Simulation summary

We ran DFT (PBE) on FeSi-type cobalt monogermanide(001) surface (7.0-Å-thick slab) and found that its surface energy is 1.28 J m-2.

We ran rev-vdW-DF2 on the (010) surface of Ga2S2Se (space group Cc) (6.6 Å film) (remark: doubtful: it includes the strain energy of another functional's geometry) and found that its surface energy is 0.46 J m-2.

When zinc tin nitride(11-20) surface (space group P-6m2, #187) (5.4-Å-thick slab) is calculated with PET-OMat-S (machine-learned potential), the surface energy is 0.96 J m-2.

We ran PBE+D3(BJ) on β-gallium(III) selenide(010) surface (space group Cc, #9) (5.8-Å-thick slab) and found that its surface energy is 0.52 J m-2.

When ordered Cd0.5Zn0.5Te(100) surface (space group Pmn21, #31) (4.5-Å-thick slab) is calculated with DFT (PBE), the surface energy is 0.15 J m-2.

When KScO2(11-20) surface (space group R-3m, #166) (9.6-Å-thick slab) is calculated with DFT (r2SCAN) (remark: doubtful: it includes the strain energy of another functional's geometry), the surface energy is 1.15 J m-2.

When tetragonal beta-bismuth oxide(001) surface (8.3-Å-thick slab) is calculated with optB88-vdW (remark: doubtful: it includes the strain energy of another functional's geometry), the surface energy is 0.82 J m-2.

We ran DFT (PBEsol) on rutile tungsten dioxide(001) surface (space group P42/mnm, #136) (6.7-Å-thick slab) and found that its surface energy is 1.86 J m-2.

When the (010) surface of PtPdGe2 (space group Pmn21) (11.4 Å film) is calculated with PET-OMat-S (machine-learned potential), the surface energy is 1.16 J m-2.

When ordered Sc0.75In0.25N(100) surface (space group I4/mmm, #139) (6.8-Å-thick slab) is calculated with DFT (PBEsol), the surface energy is 1.18 J m-2.

We ran rigid-ion Morse (force field) on magnesium metasilicate(100) surface (space group C2/m, #12) (6.2-Å-thick slab) and found that its surface energy is 0.87 J m-2.

When the (11-20) surface of CaSrF4 (space group R-3m) (4.0 Å film) is calculated with RPBE+D3 (remark: doubtful: it includes the strain energy of another functional's geometry), the surface energy is 0.53 J m-2.

When tantalum nitride(10-10) surface (space group P-62m, #189) (12.0-Å-thick slab) is calculated with DFT (PBEsol), the surface energy is 3.01 J m-2.

We ran DFT (PBE) on ullmannite-type PdSbS(001) surface (12.5-Å-thick slab) and found that its surface energy is 0.40 J m-2.

When the (100) surface of β-Ga2O3 (space group C2/m) (5.9 Å film) is calculated with MACE-MPA-0 (machine-learned potential), the surface energy is 0.39 J m-2.

We ran DFT (PBEsol) on NaMnP(100) surface (space group P4/nmm, #129) (9.3-Å-thick slab) and found that its surface energy is 1.15 J m-2.

We ran DFT (r2SCAN) on Ni3Al4(001) surface (space group C2/m, #12) (18.6-Å-thick slab) (remark: doubtful: it includes the strain energy of another functional's geometry) and found that its surface energy is 2.33 J m-2.

We ran DFT (PBEsol) on TiGeSi(010) surface (space group C2/c, #15) (16.7-Å-thick slab) and found that its surface energy is 1.72 J m-2.

When cubic boron arsenide(110) surface (8.4-Å-thick slab) is calculated with DFT (r2SCAN), the surface energy is 1.60 J m-2.

When In2GaAs3(11-20) surface (space group P3m1, #156) (8.4-Å-thick slab) is calculated with DFT (r2SCAN) (remark: doubtful: it includes the strain energy of another functional's geometry), the surface energy is 0.55 J m-2.

When bismuth oxyselenide(101) surface (space group I4/mmm, #139) (11.2-Å-thick slab) is calculated with DFT (LDA) (remark: doubtful: it includes the strain energy of another functional's geometry), the surface energy is 0.62 J m-2.

We ran DFT (PBEsol) on the (010) surface of AlBNP (space group Cm) (6.1 Å film) and found that its surface energy is 0.81 J m-2.

When the (010) surface of Pt3Ge (space group C2/m) (11.7 Å film) is calculated with MACE-MPA-0 (machine-learned potential), the surface energy is 1.63 J m-2.

We ran DFT (PBEsol) on the (100) surface of TiVO4 (space group P-421m) (6.8 Å film) and found that its surface energy is 0.79 J m-2.

We ran SevenNet-l3i5 (machine-learned potential) on the (110) surface of AgO4I (space group I-42m) (11.1 Å film) and found that its surface energy is 0.03 J m-2.

When Ru3Rh(010) surface (space group Pmmn, #59) (4.3-Å-thick slab) is calculated with SevenNet-l3i5 (machine-learned potential), the surface energy is 2.11 J m-2.

We ran MACE-MPA-0 (machine-learned potential) on the (110) surface of MgZnO2 (space group P4/mmm) (6.4 Å film) and found that its surface energy is 0.73 J m-2.

When YScAlN3(100) surface (space group C2/m, #12) (4.8-Å-thick slab) is calculated with PET-OMat-S (machine-learned potential), the surface energy is 2.04 J m-2.

When NaCl-type thorium monoantimonide(001) surface (12.6-Å-thick slab) is calculated with r²SCAN+rVV10, the surface energy is 0.82 J m-2.

We ran DFT (PBEsol) on the (001) surface of TaAl12 (space group Im-3) (7.7 Å film) (remark: doubtful: it includes the strain energy of another functional's geometry) and found that its surface energy is 1.18 J m-2.

We ran DFT (PBE) on Sr3CrN3(0001) surface (space group P63/m, #176) (13.1-Å-thick slab) (remark: doubtful) and found that its surface energy is 0.62 J m-2.

When ordered Ge0.5Si0.5O2(110) surface (space group I41md, #109) (8.6-Å-thick slab) is calculated with MACE-MPA-0 (machine-learned potential), the surface energy is 0.93 J m-2.